Calculated properties

With DD-RSH-CAM, we obtain for substitutional phosphorus on the hafnium site (P_Hf) in HfO2 in P42/nmc (remark: this charge state isn't settled) a distance from the P atom to its nearest neighbour, O (charge +1) of 1.55 Å, a displacement of the P atom from the lattice site (charge +1) of 0.00 Å, a distance from the P atom to its nearest neighbour, O (charge -1) of 1.60 Å, a displacement of the P atom from the lattice site (charge -1) of 0.72 Å, a distance from the P atom to its nearest neighbour, O (charge -3) of 1.70 Å and a displacement of the P atom from the lattice site (charge -3) of 1.05 Å.
With DD-RSH-CAM, we obtain for P on Be's site in wurtzite BeO in P63mc a distance from the P atom to its nearest neighbour, O (charge +3) of 1.53 Å, a displacement of the P atom from the lattice site (charge +3) of 0.01 Å, a distance from the P atom to its nearest neighbour, O (charge +1) of 1.63 Å, a displacement of the P atom from the lattice site (charge +1) of 0.12 Å, a distance from the P atom to its nearest neighbour, O (charge 0) of 1.67 Å and a displacement of the P atom from the lattice site (charge 0) of 0.40 Å.
With HSE06, we obtain for a phosphorus interstitial (P_i) in wurtzite ZnO in P63mc a distance from the P atom to its nearest neighbour, O (charge +1) of 1.59 Å.
With r2SCAN, we obtain for P on O's site in HfSiO4 in I41/amd a distance from the P atom to its nearest neighbour, O (charge +5) of 1.54 Å, a displacement of the P atom from the lattice site (charge +5) of 1.38 Å, a distance from the P atom to its nearest neighbour, O (charge +3) of 1.67 Å, a displacement of the P atom from the lattice site (charge +3) of 1.25 Å, a distance from the P atom to its nearest neighbour, O (charge +1) of 1.76 Å and a displacement of the P atom from the lattice site (charge +1) of 0.70 Å.
With HSE06, we obtain for P on O's site in beta-Ga2O3 in C2/m (on the 4i site with 3 Ga neighbours at a mean 1.87 Å) a distance from the P atom to its nearest neighbour, O (charge +5) of 1.58 Å, a displacement of the P atom from the lattice site (charge +5) of 1.35 Å, a distance from the P atom to its nearest neighbour, O (charge +1) of 1.72 Å, a displacement of the P atom from the lattice site (charge +1) of 0.58 Å, a distance from the P atom to its nearest neighbour, Ga (charge -1) of 2.17 Å and a displacement of the P atom from the lattice site (charge -1) of 0.57 Å.
With r2SCAN, we obtain for substitutional phosphorus on the zirconium site (P_Zr) in m-ZrO2 a distance from the P atom to its nearest neighbour, O (charge +1) of 1.54 Å, a displacement of the P atom from the lattice site (charge +1) of 0.67 Å, a distance from the P atom to its nearest neighbour, O (charge -1) of 1.64 Å and a displacement of the P atom from the lattice site (charge -1) of 0.59 Å.
Calculations on substitutional phosphorus on the oxygen site (P_O) in rutile TiO2 with r2SCAN (remark: this charge state isn't settled) yield a distance from the P atom to its nearest neighbour, O (charge +7) of 1.51 Å, a displacement of the P atom from the lattice site (charge +7) of 2.64 Å, a distance from the P atom to its nearest neighbour, O (charge +5) of 1.57 Å, a displacement of the P atom from the lattice site (charge +5) of 1.58 Å, a distance from the P atom to its nearest neighbour, Ti (charge -1) of 2.32 Å and a displacement of the P atom from the lattice site (charge -1) of 0.64 Å.
With DD-RSH-CAM, we obtain for P on O's site in rhombohedral YOF in R-3m a distance from the P atom to its nearest neighbour, O (charge +5) of 1.55 Å, a displacement of the P atom from the lattice site (charge +5) of 0.79 Å, a distance from the P atom to its nearest neighbour, O (charge +3) of 1.63 Å, a displacement of the P atom from the lattice site (charge +3) of 0.71 Å, a distance from the P atom to its nearest neighbour, O (charge +1) of 1.77 Å and a displacement of the P atom from the lattice site (charge +1) of 0.51 Å.
Calculations on substitutional phosphorus on the zirconium site (P_Zr) in ordered Hf0.5Zr0.5O2 in Cmmm with HSE06 yield a distance from the P atom to its nearest neighbour, O (charge +1) of 1.56 Å, a displacement of the P atom from the lattice site (charge +1) of 0.69 Å, a distance from the P atom to its nearest neighbour, O (charge -1) of 1.67 Å and a displacement of the P atom from the lattice site (charge -1) of 0.54 Å.
With DD-RSH-CAM, we obtain for substitutional phosphorus on the tin site (P_Sn) in tetragonal rutile SnO2 a distance from the P atom to its nearest neighbour, O (charge +1) of 1.76 Å and a displacement of the P atom from the lattice site (charge +1) of 0.00 Å.
Calculations on substitutional phosphorus on the cerium site (P_Ce) in cubic CeO2 with HSE06 (remark: this charge state isn't settled) yield a distance from the P atom to its nearest neighbour, O (charge +1) of 1.57 Å, a displacement of the P atom from the lattice site (charge +1) of 0.00 Å, a distance from the P atom to its nearest neighbour, O (charge 0) of 1.57 Å and a displacement of the P atom from the lattice site (charge 0) of 0.00 Å.
Calculations on a phosphorus interstitial (P_i) in Si2ON2 in Cmc21 with HSE06 yield a distance from the P atom to its nearest neighbour, O (charge +3) of 1.71 Å, a distance from the P atom to its nearest neighbour, O (charge +2) of 1.79 Å, a distance from the P atom to its nearest neighbour, N (charge +1) of 1.94 Å, a distance from the P atom to its nearest neighbour, O (charge 0) of 1.52 Å, a distance from the P atom to its nearest neighbour, O (charge -1) of 1.57 Å and a distance from the P atom to its nearest neighbour, Si (charge -3) of 2.28 Å.
Calculations on interstitial P in Dy2O3 in Ia-3 with r2SCAN yield a distance from the P atom to its nearest neighbour, O (charge +5) of 1.55 Å, a distance from the P atom to its nearest neighbour, O (charge +3) of 1.61 Å, a distance from the P atom to its nearest neighbour, O (charge +1) of 1.68 Å and a distance from the P atom to its nearest neighbour, Dy (charge -3) of 2.47 Å.